Zr4Ru2NiGa in No. 166 by DFT-LDA -> D(E) averaged from about 0.2 eV below to about 0.2 eV above EF 0.802 states/eV per atom
Mg3La4Ag in No. 123 by r2SCAN meta-GGA -> D(E) averaged from about 0.2 eV below to about 0.2 eV above EF 0.937 states/eV per atom
ScNi in Pm-3m by GGA-PBEsol -> D(E) averaged from about 0.2 eV below to about 0.2 eV above EF 0.668 states/eV per atom, average vF 5.857 10⁵ m/s
WZr2Mo2C5 in No. 160 by r2SCAN meta-GGA -> D(E) averaged from about 0.2 eV below to about 0.2 eV above EF 0.501 states/eV per atom